Simulation summary

crystal	space group	method	calculated Eg [eV]
LaBiO2S	P3m1, trigonal	hybrid DFT (HSE06)	3.5
barium gadolinium cobalt oxide Ba5Gd8Co4O21	I4/m, tetragonal	hybrid DFT (HSE06)	3.6
cesium zinc oxide Cs2ZnO2	P21/c, monoclinic	hybrid DFT (HSE06)	3.1
C16H12Cl2O2S	P-1	r2SCAN+rVV10	2.8
TlCaVCl6	P312	hybrid DFT (HSE06)	2.6
sodium mercury antimonide NaHgSb	P63mc, hexagonal	hybrid DFT (HSE06)	0.0
lanthanum gallium fluoride LaGaF6	Fm-3m, cubic	hybrid DFT (HSE06)	8.9
C11H16Cl3N3OV	P21, monoclinic	r2SCAN+rVV10	2.2
AgBF4	Cmcm, orthorhombic	hybrid DFT (HSE06)	5.3
sodium neptunium sulfide NaNp5S8	I-4, tetragonal	hybrid DFT (HSE06)	1.9
C26H26Cd2N4O10	P-1, triclinic	hybrid DFT (HSE06)	4.3
Nb-Mn-Co-Al compound NbMnCoAl	F-43m, cubic	DFT (r2SCAN)	0.4